intermetallic AuAg2Sn [P4/mmm, #123], neutral Ag vacancy, calculated in a cell of 32 atoms / GGA-PBEsol / density of states within about 0.4 eV of the Fermi energy: 0.322 states/eV per atom
Hf3Ti2C2N3 [R-3m], neutral Ti-on-Hf antisite (next to 6 N), 40-atom cell / GGA-PBEsol / density of states within about 0.4 eV of the Fermi energy: 0.305 states/eV per atom
Pt2Cu2Al [R-3m], neutral Cu vacancy, 35-atom cell / rev-vdW-DF2 / density of states within about 0.4 eV of the Fermi energy: 0.615 states/eV per atom
VHf2S4Te2 [C2/m, #12] / r2SCAN+D3(BJ) / density of states within about 0.4 eV of the Fermi energy: 0.330 states/eV per atom / spin polarisation near the Fermi level: 61.02 % / maximum local spin moment: 1.582 μB
magnesium lanthanum copper silicide MgLaCu2Si2 [C2/m, #12] / optB88-vdW / density of states within about 0.4 eV of the Fermi energy: 0.345 states/eV per atom
B6C [R-3m, #166], Ga substitutional on C, 25% Ga-doped / HSE (remark: doubtful: the average over energy may be far from the value at the Fermi level itself, and can even change the other way) / density of states within about 0.4 eV of the Fermi energy: 0.095 states/eV per atom
EuCuSb [P63/mmc] / HSE / density of states within about 0.4 eV of the Fermi energy: 0.066 states/eV per atom / spin polarisation near the Fermi level: 75.73 % / maximum local spin moment: 6.971 μB
tantalum niobium titanium carbide Ta3Nb2TiC6 [P-1, #2], neutral C vacancy (next to 2 Nb, 3 Ta and 1 Ti), calculated in a cell of 24 atoms / HSE12+SOC / density of states within about 0.4 eV of the Fermi energy: 0.237 states/eV per atom
LaZnAl [Pnma], neutral O interstitial, 24-atom cell / DFT-LDA / density of states within about 0.4 eV of the Fermi energy: 0.536 states/eV per atom
calcium palladium tin germanide Ca2Pd4SnGe3 [C222, #21] / HSE / density of states within about 0.4 eV of the Fermi energy: 0.360 states/eV per atom
strontium palladium copper antimonide Sr2PdCu4Sb3 [C222, #21] / GGA-PBEsol / density of states within about 0.4 eV of the Fermi energy: 0.298 states/eV per atom
yttrium indium telluride YIn3Te4 [R-3m, #166], neutral In vacancy (site 1 of 2), calculated in a cell of 32 atoms / DFT-LDA / density of states within about 0.4 eV of the Fermi energy: 0.341 states/eV per atom
SrPd4Si2 [P42/mnm], neutral Sr interstitial, 28-atom cell / HSE (remark: doubtful: the cell, or its vacuum, may be too small for this result) / density of states within about 0.4 eV of the Fermi energy: 0.313 states/eV per atom
intermetallic LaZn2Al2 [I4/mmm, #139], Hg substitutional on Al, substituted fraction x = 1/10 / r²SCAN / density of states within about 0.4 eV of the Fermi energy: 0.332 states/eV per atom
Hf5Ti2C7 [P-1], Na substituting for Hf (site 3 of 3), 1 in 10 / HISS / density of states within about 0.4 eV of the Fermi energy: 0.212 states/eV per atom
intermetallic TaMnIrRh [I-4m2, #119], Co substitutional on Mn, substituted fraction x = 1/8 / DFT-LDA / density of states within about 0.4 eV of the Fermi energy: 0.914 states/eV per atom / spin polarisation near the Fermi level: 3.88 % / total spin magnetic moment of the cell: 0.966 μB / maximum local spin moment: 2.830 μB
hafnium ruthenium carbide HfRu3C [Pm-3m, #221], B substitutional on C, substituted fraction x = 1/8 / r2SCAN+SOC / density of states within about 0.4 eV of the Fermi energy: 0.301 states/eV per atom
Heusler AlCu2Sc, Ti substitutional on Sc, substituted fraction x = 1/8 / r²SCAN / density of states within about 0.4 eV of the Fermi energy: 0.348 states/eV per atom
intermetallic AgCu3In [P-1, #2], neutral Cu vacancy (site 3 of 4), calculated in a cell of 30 atoms / GGA-PBEsol / density of states within about 0.4 eV of the Fermi energy: 0.308 states/eV per atom
strontium magnesium copper silicide SrMgCu2Si2 [P-3m1, #164], neutral Cu antisite on the Si site, calculated in a cell of 24 atoms / HISS / density of states within about 0.4 eV of the Fermi energy: 0.322 states/eV per atom
intermetallic Ru2CoNi [Pmmm, #47] / BEEF-vdW / density of states within about 0.4 eV of the Fermi energy: 1.322 states/eV per atom / spin polarisation near the Fermi level: -6.97 % / maximum local spin moment: 1.014 μB
lanthanum palladium germanide La2Pd3Ge5 [C2/c, #15], neutral Ge antisite on the Pd site (5-fold site), calculated in a cell of 40 atoms / r²SCAN / density of states within about 0.4 eV of the Fermi energy: 0.319 states/eV per atom
calcium manganese indium sulfide CaMnIn4S8 [R3m, #160] / HSE (remark: not the ground state) / density of states within about 0.4 eV of the Fermi energy: 0.015 states/eV per atom / maximum local spin moment: 4.555 μB
HfPt6Cu [P4/mmm], neutral Pt-on-Cu antisite, 32-atom cell / r2SCAN+SOC / density of states within about 0.4 eV of the Fermi energy: 0.774 states/eV per atom